Calculated properties

Calculations on the CaPtZn3 (110) surface (Cmcm) (film thickness 20.5 Å) with HSE yield a vacuum work function of 3.90 eV. With GGA-PBEsol, we obtain for the (100) surface of La3GeN (P4/mbm) (10.5 Å film) a vacuum work function of 2.07 eV. With r2SCAN+SOC, we obtain for the (100) surface of ZrAuCu (I4mm) (8.5 Å film) a vacuum work function of 3.96 eV. Calculations on an atomically thin sheet of Ni5Se2Sn (I4/mmm) (layer number N = 1) with LDA yield a vacuum work function of 4.87 eV. In the lab, PbS (Fm-3m) shows a work function of 4.8 eV. With GGA-PBEsol, we obtain for the PbS (11-20) surface (P6_3/mmc) (film thickness 6.1 Å) a vacuum work function of 4.39 eV. Calculations on a (110) film of NiSe (about 9 Å thick) with BLYP yield a vacuum work function of 4.40 eV. With HSE, we obtain for the InLa6Zn (100) surface (I4/mmm) (film thickness 13.2 Å) a vacuum work function of 2.97 eV. With GGA-PBEsol, we obtain for the Ag2In3 (100) surface (P4/mbm) (film thickness 11.2 Å) a vacuum work function of 4.18 eV. With HSE03, we obtain for the Al3N4Ti (100) surface (I4/mmm) (film thickness 6.2 Å) a vacuum work function of 1.87 eV. Calculations on the (001) surface of Ca4In2O (I41/amd) (20.5 Å film) with LDA yield a vacuum work function of 3.43 eV. With GGA-PBEsol, we obtain for the Au3In3PdSn3 (11-20) surface (P3m1) (film thickness 6.7 Å) a vacuum work function of 4.37 eV. With r2SCAN+rVV10, we obtain for the NbNi2 (001) surface (I4/mmm) (film thickness 3.9 Å) a vacuum work function of 4.97 eV. Calculations on the Al4GaY5 (110) surface (P4/mmm) (film thickness 5.0 Å) with HSE12s yield a vacuum work function of 3.12 eV. With HSE, we obtain for the Co2PtSi2 (100) surface (P4/mbm) (film thickness 6.6 Å) (remark: doubtful) a vacuum work function of 4.78 eV. With GGA-PBEsol, we obtain for a (101)-cut slab of FePdPt4 (thickness ≈ 11 Å, Co substituted for the outermost Pt) a vacuum work function of 4.69 eV. Calculations on the Al5Co4Cu (101) surface (P4/mmm) (film thickness 11.1 Å) with GGA-PBEsol yield a vacuum work function of 4.20 eV. Calculations on a (101) film of Ti3RuZn2 (about 9 Å thick ({310} on the underlying cubic axes), with Hf for the outermost Ti) with HSE (remark: doubtful) yield a vacuum work function of 3.74 eV. Calculations on the Co4Ni (110) surface (I4/m) (film thickness 7.7 Å) with vdW-DF-C09 yield a vacuum work function of 3.91 eV. Calculations on the IrPZr2 (001) surface (P2_1/m) (film thickness 21.2 Å) with r2SCAN+SOC yield a vacuum work function of 2.29 eV. Calculations on the (100) surface of WPt2Ni (I4/mmm) (9.5 Å film) with HSE yield a vacuum work function of 5.39 eV. Calculations on the MoRu (100) surface (C2) (film thickness 14.0 Å) with r²SCAN yield a vacuum work function of 4.25 eV. Calculations on the Co2Ni3Pd2 (11-20) surface (R3m) (film thickness 6.4 Å) with r²SCAN yield a vacuum work function of 4.43 eV. With HSE, we obtain for a (11-20)-cut slab of Au4InMgSc2 (film thickness ~12 Å, {110}-oriented with respect to the parent cubic axes) a vacuum work function of 3.99 eV. With AM05, we obtain for the As2Au4Ba (010) surface (C2/m) (film thickness 13.2 Å) a vacuum work function of 3.80 eV.